First-principles data

With LAK on r2SCAN geometries, we obtain for an In atom (bonded to 6 O at 2.09 to 2.29 Å) in InGaZnO₄ (amorphous) (pristine, quenched model 2) (remark: such values missed their lab check, which had only other elements; a learned potential made the glass) a C_Q(¹¹⁵In) of 182 MHz.